Calculated properties

With dielectric-dependent range-separated hybrid r²SCAN, we obtain for P on S's site beside a vacancy of S across the layer in free-standing monolayer 2H-WS2 (remark: such values missed their lab check) an E(+/0) - E_VBM of 0.27 eV, an E_CBM - E(+/0) of 2.66 eV, an ε(+1/0) vs. vacuum of -6.16 eV, an E(0/-) - E_VBM of 1.29 eV, an E_CBM - E(0/-) of 1.64 eV and an ε(0/-1) vs. vacuum of -5.14 eV.
With r2SCAN, we obtain for an extra Al atom in amorphous SiOCN with 11% H (charge 0, mean over cells) (remark: the glass is a bond-switching model) a Bader net charge q_B of Al at the top of the migration barrier of 1.20 e, a transition-state total magnetic moment for migration of 1 Bohr magnetons, a nearest-neighbour distance of Al at the migration saddle point of 1.94 Å and an elastic strain energy of the glass network at the migration transition state of 4.32 eV.
With transition-state theory on optB88-vdW//r²SCAN+rVV10, we obtain for the reaction [C4H7O]* + MoOCl4 → Cl* + [C4H7O]MoOCl3* at a full inhibitor layer of butanal (bound by butanal → C4H7O* + ½ H2; 5.6 per nm²) on bare (100) face of TiN (at a gas pressure of 10 Pa, in a 1.78 nm² simulation cell) (remark: not checked against measurements; each molecule is taken to wait as the bound ion; no saddle was found; the adsorbed precursor is ionized, so this holds only at about one per cell; the products lie above the transition state; with estimated vibrations) a log₁₀ of the forward reaction rate per surface site (s⁻¹) at 400 °C, back reaction ignored of 3.7.
Calculations on MnCp2 adsorbed on α-cristobalite SiO2(101) with 4.9 single silanols per nm² (molecular adsorbate, areal density 0.61 nm⁻²) with rev-vdW-DF2//r²SCAN+rVV10 (remark: the same calculation in r2SCAN+rVV10 missed its lab check) yield a ΔE_ads (negative means binding) of -0.71 eV.